DFT results

Hf2MoSiC4 (space group P3m1), N_C center (next to 1 Hf and 3 Mo), substitution level 1/16
functional: DFT-PBEsol
electronic density of states near the Fermi level (within about 0.4 eV): 0.299 states/eV per atom

Co3S4 (space group Fd-3m), Al_Co center (4-fold site), x_Al = 8.33%
functional: DFT-PBEsol
electronic density of states near the Fermi level (within about 0.4 eV): 0.588 states/eV per atom

V3W (space group Fm-3m)
functional: DFT-PBE
electronic density of states near the Fermi level (within about 0.4 eV): 1.319 states/eV per atom
mixing energy relative to V and W in the Im-3m structure: -36.11 meV/atom

C15 HfV2 (space group Fd-3m), Ta substituting for V, 1 in 16
functional: DFT-PBE
remark: doubtful
electronic density of states near the Fermi level (within about 0.4 eV): 1.792 states/eV per atom

LiHg3 (space group P63/mmc), neutral Hg vacancy, 24-atom cell
functional: r2SCAN+D3(BJ)
remark: doubtful
electronic density of states near the Fermi level (within about 0.4 eV): 0.293 states/eV per atom

ScHf2Zr2AlN2 (space group P3m1)
functional: DFT-r2SCAN
electronic density of states near the Fermi level (within about 0.4 eV): 0.591 states/eV per atom

CoOs5 (space group R32)
functional: DFT-PBEsol
electronic density of states near the Fermi level (within about 0.4 eV): 0.817 states/eV per atom
isotropically averaged Drude plasma energy: 5.871 eV
ħω_p,ab: 5.352 eV
bare c-axis plasma frequency ωp,c: 6.791 eV
direction-averaged ρλ: 7.143 10⁻¹⁶ Ω m²
(ρλ)_ab: 9.114 10⁻¹⁶ Ω m²

CoNiSi4 (space group R-3m), Cu substituting for Ni, 1 in 4
functional: DFT (LDA)
electronic density of states near the Fermi level (within about 0.4 eV): 0.203 states/eV per atom

PtPdSi2 (space group P21/m), Ge substituting for Si (site 1 of 2), under -3% of biaxial strain in the (010) plane (on the ordered crystal's own axes), 12.5% Ge
functional: DFT-PBE
electronic density of states near the Fermi level (within about 0.4 eV): 0.236 states/eV per atom

B2 RuSi, neutral H_i center, simulation box of 32 atoms
functional: DFT-PBE
electronic density of states near the Fermi level (within about 0.4 eV): 0.194 states/eV per atom

rock-salt YSe, P_Se center, x_P = 6.25%
functional: DFT-PBE
electronic density of states near the Fermi level (within about 0.4 eV): 0.507 states/eV per atom

TiN
functional: DFT-PBEsol
electronic density of states near the Fermi level (within about 0.4 eV): 0.397 states/eV per atom

IrO2 (space group P4_2/mnm), N_O center, substitution level 1/16
functional: DFT-PBE
electronic density of states near the Fermi level (within about 0.4 eV): 0.455 states/eV per atom

MgCoO2 (space group R-3m)
functional: DFT-PBE
electronic density of states near the Fermi level (within about 0.4 eV): 0.558 states/eV per atom
spin polarisation near the Fermi level: -99.41 %
max. atomic spin moment ms: 2.526 μB

TaTi3Si4 (space group Pmmm)
functional: DFT-PBEsol
electronic density of states near the Fermi level (within about 0.4 eV): 0.590 states/eV per atom

TiMoPd2Si4 (space group P4/mmm), Cd_Pd center (next to 2 Pd, 8 Si and 4 Ti), substitution level 1/8
functional: DFT-PBEsol
electronic density of states near the Fermi level (within about 0.4 eV): 0.457 states/eV per atom